Calculated properties

compound; space group; functional; result
ordered Mg0.5Zn0.5O; P3m1; PET-MAD-S 1.6 (machine-learned potential); "G_Hill 45.06 GPa; Hill Young's modulus E_H 121.3 GPa; relative energy vs. the Pmm2 polymorph -20.01 meV/atom"
Ga2BP3; P3m1; MACE-MPA-0 (machine-learned potential); "G_Hill 42.97 GPa; Hill Young's modulus E_H 111.2 GPa; c11 147.1 GPa; c12 64.48 GPa; c13 51.25 GPa; c33 182.7 GPa"